Calculated properties

Crystal  Space group  Case  Method  Remark  Result
Mo2STe3  Pmn21  sheet, 1 layer  rev-vdW-DF2  -  electron effective mass m* 0.67 m_0
TaSi2C3  #36  (010) face, 8.5 Å thick layer  DFT (PBEsol)  -  surface energy γ 2.31 J/m²
AlRuTi4N2  #187  (11-20) face, 5.9 Å thick layer  HSE06 hybrid DFT  doubtful: it includes the strain energy of another functional's geometry  surface energy γ 2.44 J/m²
RuAsSe  P21  -  HSE06 hybrid DFT  -  calculated bandgap energy 1.69 eV